Computed values

Q: What does rev-vdW-DF2 on r²SCAN+rVV10 geometries give for one Kr atom in compacted amorphous SiO$_{2}$ (remark: not checked against measurements; the glass is a bond-switching model)?
A: The median permeation barrier over 5 cells (highest point on the lowest-barrier path through the glass, relative to the free gas) is 3.02 eV and the median diffusion activation energy E$_{D}$ (5 cells, maximum along the most favourable pathway through the glass, measured from the most stable site) is 2.77 eV.